## ordered In0.5Ga0.5As0.75P0.25 (Fmm2)
PET-OMAD-S (machine-learned potential) results
energy of mixing from InGaP2 and InGaAs2 in the P-4m2 structure: 1.671 meV/atom